Simulation summary

crystal; symmetry; system; theory; remark; result
vitreous ZnSnO3; -; one Ne atom; transition-state theory on r²SCAN on r²SCAN+rVV10 geometries; "not checked against measurements; a learned potential made the glass; uncertain by an order of magnitude or more; a real film may be far more permeable; in some cells the energy may include a settling of the glass, or the gas only turns or shifts at the saddle"; "log10 of the permeability in mol/(m s Pa) (dilute gas, 25 °C, median over 3 cells) -52.8; log10 of the permeability in mol/(m s Pa) (dilute gas, 200 °C, median over 3 cells) -38.4; log10 of the permeability in mol/(m s Pa) (dilute gas, 400 °C, median over 3 cells) -31.1"
oxidation of the Ge–H bond in GeH3-H by ClO⁻ in water; -; 3 additional explicit water molecules, 1 M etchant, single-step oxidation; ωB97M-V/C-PCM//B3LYP-D4; "this method missed its lab check; B3LYP-D4 and ωB97M-V disagree, so the saddle may be misplaced; only the oxidant's O transfer was searched, and its Cl transfer may be much faster; ωB97M-V's barriers for Ge and SiGe are far above those from measured etch rates"; "Gibbs energy barrier at 25 °C (largest rise from the reactants or any minimum reached first) 131.9 kJ/mol; log10 of the Eyring rate per bond in s⁻¹ (25 °C, 1 mol/L of etchant) -10.3"
Al3 Ru2; #139; unsupported 2.86-nm-thick nanosheet with (001) faces, made, 20 atomic layers, Al termination top and bottom, bulk-truncated d_12(Al–Ru) = 1.26 Å; PBEsol on rescaled r²SCAN geometries; -; density of states at the Fermi level 0.231 states/(eV atom)
near-interface N dangling bond back-bonded to two Si for Si2N2O on Si(001); -; 4.7 Å into the amorphous Si2N2O from interface 2, total charge 0, reaction: N• + H2 → N-H + H; HISS; "one path at one site in one model; not checked against measurements"; reaction energy from separated reactants to separated products -0.67 eV